{"formula": "cubic Li-Co-In compound Li2CoIn", "sg": "No. 216", "case": "NM calculation", "xc": "r2SCAN meta-GGA", "formation energy per atom [eV/atom]": 0.08}
{"formula": "rhombohedral thallium copper indium sulfide Tl2CuIn3S6", "sg": "No. 160", "xc": "HSE06 hybrid DFT", "theoretical energy gap [eV]": 1.20}
{"formula": "rhombohedral sodium calcium tantalum nitride NaCaTa2N4", "sg": "No. 166", "xc": "r2SCAN+rVV10, from the optical spectrum", "plasma frequency ωp of the free electrons [eV]": 3.67}
{"formula": "tetragonal lithium copper chloride Li4CuCl5", "sg": "No. 139", "xc": "r2SCAN+rVV10", "mean atomic volume [A^3/atom]": 16.3}